Simulation summary

## WO3 (tungsten trioxide) (P2_1/c), Ar_{i}
r²SCAN results
Bader charge of the Ar atom in charge state 0: -0.02 e

## orthorhombic yttrium fluoride (Pnma), Ar_{i}
r²SCAN results
remark: the guest may have taken a host atom's site; this charge state isn't settled
Bader charge of the Ar atom in charge state +1: 0.03 e